Ga<sub>2</sub>Te<sub>3</sub>/Ga<sub>2</sub>Te<sub>3</sub> bilayer with α-In<sub>2</sub>Se<sub>3</sub>-type layers, sixfold sides facing each other and stacking sequence AbBcA BaCcB, registry given bottom first, anions in caps by rev-vdW-DF2 with spin-orbit coupling (remark: not checked against measurements; rough, as the gap is nearly or fully closed; a layer's own planes slip at some shifts, so it may keep its form only by symmetry) → V<sub>top</sub> − V<sub>bottom</sub> (mean electrostatic potential at each layer's atoms) 6.1 mV
a bilayer of GaSe-type In2SeTe (Te-In-In-Se from the bottom) on GaSe-type In2SeTe (Se-In-In-Te from the bottom) in AbbA BccB stacking, sites lettered from the bottom, anions in capitals by HSE06 on r2SCAN+rVV10 geometries (remark: not checked against measurements) → V<sub>top</sub> − V<sub>bottom</sub> (mean electrostatic potential at each layer's atoms) -27.5 mV